Computed values

BiZnF5 in P21/c by r²SCAN shifted to the HSE06 gap => refractive index at long wavelengths 1.64, electronic permittivity 2.70, refractive index at 589 nm 1.66, birefringence at long wavelengths 0.033, birefringence at 589 nm 0.034, Abbe number 48
BaHgO2 in P6322 by r²SCAN shifted to the HSE06 gap => refractive index at long wavelengths 1.99, electronic permittivity 3.98, refractive index at 589 nm 2.05, birefringence at long wavelengths 0.176, birefringence at 589 nm 0.201, Abbe number 25
TiNb3O6 in R-3 by r²SCAN+U shifted to the HSE06 gap => refractive index at long wavelengths 3.01, electronic permittivity 9.07, refractive index at 589 nm 3.51, birefringence at long wavelengths 0.146, birefringence at 589 nm 0.397, onset of direct absorption at 1 per μm 1.54 eV
CdBeS2 in I-42d by r²SCAN shifted to the HSE06 gap => refractive index at long wavelengths 2.30, electronic permittivity 5.28, refractive index at 589 nm 2.39, birefringence at long wavelengths 0.076, birefringence at 589 nm 0.087, Abbe number 20
Cs2SrAs2O7 in C2/c by r²SCAN shifted to the HSE06 gap => refractive index at long wavelengths 1.67, electronic permittivity 2.79, refractive index at 589 nm 1.69, birefringence at long wavelengths 0.038, birefringence at 589 nm 0.040, Abbe number 55
SrHo2CuO5 in Pnma by r²SCAN shifted to the HSE06 gap => refractive index at long wavelengths 1.97, electronic permittivity 3.86, refractive index at 589 nm 2.01, birefringence at long wavelengths 0.088, birefringence at 589 nm 0.112, Abbe number 28
SbP2O7 in Pna21 by r²SCAN shifted to the HSE06 gap => refractive index at long wavelengths 1.71, electronic permittivity 2.94, refractive index at 589 nm 1.74, birefringence at long wavelengths 0.026, birefringence at 589 nm 0.029, Abbe number 42
CdAlRhO4 in P4122 by r²SCAN shifted to the HSE06 gap => refractive index at long wavelengths 2.14, electronic permittivity 4.57, refractive index at 589 nm 2.21, birefringence at long wavelengths 0.003, birefringence at 589 nm 0.006, Abbe number 21
CsU2(PO4)3 in P21/c by r²SCAN+U shifted to the HSE06 gap => refractive index at long wavelengths 1.66, electronic permittivity 2.76, refractive index at 589 nm 1.68, birefringence at long wavelengths 0.004, birefringence at 589 nm 0.005, Abbe number 44
TlSrSeI in R3m by r²SCAN+rVV10 shifted to the HSE06 gap => refractive index at long wavelengths 2.28, electronic permittivity 5.20, refractive index at 589 nm 2.43, birefringence at long wavelengths 0.038, birefringence at 589 nm 0.047, Abbe number 12
KFe2I8 in C2/m by r²SCAN+U+rVV10 shifted to the HSE06 gap => refractive index at long wavelengths 2.34, electronic permittivity 5.46, refractive index at 589 nm 2.58, birefringence at long wavelengths 0.643, birefringence at 589 nm 0.876, onset of direct absorption at 1 per μm 1.31 eV
Mg4Se3S in R3m by r²SCAN+rVV10 shifted to the HSE06 gap => refractive index at long wavelengths 2.06, electronic permittivity 4.26, refractive index at 589 nm 2.14, birefringence at long wavelengths 0.002, birefringence at 589 nm 0.002, Abbe number 20
KPbBiCl6 in P-31c by r²SCAN shifted to the HSE06 gap+SOC => refractive index at long wavelengths 1.93, electronic permittivity 3.73, refractive index at 589 nm 2.01, birefringence at long wavelengths 0.046, birefringence at 589 nm 0.053, Abbe number 15
Rb5InI6 in C2/m by r²SCAN+rVV10 shifted to the HSE06 gap => refractive index at long wavelengths 1.82, electronic permittivity 3.31, refractive index at 589 nm 1.88, birefringence at long wavelengths 0.001, birefringence at 589 nm 0.001, Abbe number 18
C14H18O4 in P21 by r²SCAN+rVV10 shifted to the HSE06 gap => refractive index at long wavelengths 1.66, electronic permittivity 2.77, refractive index at 589 nm 1.69, birefringence at long wavelengths 0.105, birefringence at 589 nm 0.119, Abbe number 32
Rb4U5O16Cl2 in P21/c by r²SCAN shifted to the HSE06 gap => refractive index at long wavelengths 1.87, electronic permittivity 3.49, refractive index at 589 nm 1.91, birefringence at long wavelengths 0.020, birefringence at 589 nm 0.020, Abbe number 25
ordered Mg0.8Zn0.2O in C2/m by r²SCAN shifted to the HSE06 gap => refractive index at long wavelengths 1.75, electronic permittivity 3.07, refractive index at 589 nm 1.77, birefringence at long wavelengths 0.002, birefringence at 589 nm 0.002, Abbe number 57
PSI in P212121 by r²SCAN+rVV10 shifted to the HSE06 gap => refractive index at long wavelengths 2.49, electronic permittivity 6.21, refractive index at 589 nm 2.70, birefringence at long wavelengths 0.493, birefringence at 589 nm 0.658, Abbe number 8.2
C4H12Co2N2O8P2 in P-1 by r²SCAN+U+rVV10 shifted to the HSE06 gap => refractive index at long wavelengths 1.64, electronic permittivity 2.70, refractive index at 589 nm 1.66, birefringence at long wavelengths 0.022, birefringence at 589 nm 0.023, Abbe number 61
KAgSn2Cl6 in P1 by r²SCAN+rVV10 shifted to the HSE06 gap => refractive index at long wavelengths 1.98, electronic permittivity 3.93, refractive index at 589 nm 2.06, birefringence at long wavelengths 0.075, birefringence at 589 nm 0.093, Abbe number 18
Rb3Ac2USe6 in C2/m by r²SCAN+rVV10 shifted to the HSE06 gap => refractive index at long wavelengths 2.20, electronic permittivity 4.84, refractive index at 589 nm 2.10, birefringence at long wavelengths 0.147, birefringence at 589 nm 0.056, onset of direct absorption at 1 per μm 1.48 eV
NaEuP2O7 in P21/c by r²SCAN shifted to the HSE06 gap => refractive index at long wavelengths 1.69, electronic permittivity 2.85, refractive index at 589 nm 1.74, birefringence at long wavelengths 0.091, birefringence at 589 nm 0.138, Abbe number 11
Rb2BiWO4(PO4) in Ibca by r²SCAN shifted to the HSE06 gap => refractive index at long wavelengths 1.79, electronic permittivity 3.19, refractive index at 589 nm 1.82, birefringence at long wavelengths 0.033, birefringence at 589 nm 0.035, Abbe number 37
RbNp2F11 in Ibam by r²SCAN shifted to the HSE06 gap => refractive index at long wavelengths 1.47, electronic permittivity 2.16, refractive index at 589 nm 1.48, birefringence at long wavelengths 0.049, birefringence at 589 nm 0.049, Abbe number 44